Calculated properties

With PBEsol, we obtain for CdZnSeTe in Cc a ΔHf of -0.49 eV per atom.
With PBEsol, we obtain for Mn3CrCoGe3 in P6322 a ΔHf of -0.09 eV per atom.
With PBEsol+D3(BJ), we obtain for LaO2 in P4_2/mnm (remark: doubtful: it includes the strain energy of another functional's geometry) a ΔHf of -2.54 eV per atom.
With r2SCAN+SOC, we obtain for Sn3Cu2AgS8 in R-3m a ΔHf of -0.42 eV per atom.
Calculations on Rh2AgGe in Pm-3m with optB88-vdW (remark: doubtful: it includes the strain energy of another functional's geometry) yield a ΔHf of -0.07 eV per atom.
With r2SCAN, we obtain for TaCoSe5 in Cmcm (remark: doubtful: it includes the strain energy of another functional's geometry) a ΔHf of -0.51 eV per atom.
Calculations on NiAuIn in Imma with r2SCAN yield a ΔHf of -0.17 eV per atom.
Calculations on LiTaO2 in P6_3/mmc with SevenNet-0+D3(BJ) (machine-learned potential) yield a ΔHf of -2.42 eV per atom.
With MS0, we obtain for TiMnRh2 in P4/mmm (remark: not the ground state; doubtful: it includes the strain energy of another functional's geometry) a ΔHf of -0.72 eV per atom.
Calculations on Ba2NiAl in R3m with PBEsol yield a ΔHf of -0.13 eV per atom.
Calculations on Zr2Fe8SiGe3 in Amm2 (ferromagnetic order) with PBEsol yield a ΔHf of -0.43 eV per atom.
Calculations on InAlAsSb in P21/m with mBEEF (remark: doubtful: it includes the strain energy of another functional's geometry) yield a ΔHf of -0.08 eV per atom.
Calculations on Zr3CN2 in P-3m1 with LAK (remark: doubtful: it includes the strain energy of another functional's geometry) yield a ΔHf of -1.45 eV per atom.
With MACE-MPA-0 (machine-learned potential), we obtain for ScWCr in Imma a ΔHf of 0.08 eV per atom.
With PET-MAD-S 1.6 (machine-learned potential), we obtain for TaIrP in Pnma a ΔHf of -0.77 eV per atom.
With r2SCAN, we obtain for C6H7IO3 in P1 (remark: doubtful: it includes the strain energy of another functional's geometry) a ΔHf of -0.24 eV per atom.
Calculations on Cs2SnCl3Br in I4mm with PBEsol yield a ΔHf of -1.61 eV per atom.
Calculations on ScHfN in P-6m2 with rMS-RPBEl (remark: doubtful: it includes the strain energy of another functional's geometry) yield a ΔHf of -1.13 eV per atom.
Calculations on CaY2Au2AgIn3 in Imm2 with r2SCAN yield a ΔHf of -0.74 eV per atom.
With r2SCAN+D3(BJ), we obtain for InAl5As5Sb in Cm (remark: doubtful: it includes the strain energy of another functional's geometry) a ΔHf of -0.48 eV per atom.
Calculations on Ta12SnRh3 in Fm-3 with r2SCAN yield a ΔHf of -0.25 eV per atom.
With PBEsol, we obtain for Ag3Cu3Ga2 in Pmmm a ΔHf of 0.00 eV per atom.
Calculations on SnGe4S2Te3 in Cm with HSE06 (remark: doubtful: it includes the strain energy of another functional's geometry) yield a ΔHf of -0.09 eV per atom.
Calculations on ThTlAuSe3 in Cmcm with PBEsol yield a ΔHf of -0.99 eV per atom.